DFT results

| Crystal | Case | Theory | Remark | DOS at the Fermi level in cation layer 7 [per eV per cation] | DOS at the Fermi level in cation layer 8 [per eV per cation] | DOS at the Fermi level in cation layer 9 [per eV per cation] | DOS at the Fermi level in cation layer 10 [per eV per cation] | DOS at the Fermi level in cation layer 11 [per eV per cation] | DOS at the Fermi level in cation layer 12 [per eV per cation] |
|---|---|---|---|---|---|---|---|---|---|
| short-circuited capacitor of tetragonal P4mm BaTiO₃ (001) between a SrO-terminated SrRuO₃(001) bottom electrode and a SrO-terminated SrVO₃(001) top electrode | 17 cation planes thick, ending in TiO2, cubic perovskite SrRuO3 and cubic perovskite SrVO3 strained to fit the film, abrupt single-domain model, polarized away from the top interface, planes counted from the interface that the polarization points away from | r2SCAN+rVV10 | not checked against measurements | 1.3e-06 | 2.3e-08 | 1.6e-06 | 1.1e-07 | 2.2e-05 | 1.6e-06 |